Simulation summary

Task: estimate the vdW-DF3-opt2 result for an As-on-Te substitution (As(Te)) (site 10 of 10) in Ge2Bi2Te5 (space group P1, #1) (1-in-20 replacement) (remark: doubtful: it includes the strain energy of another functional's geometry).
Answer: ΔE_sub 0.7 eV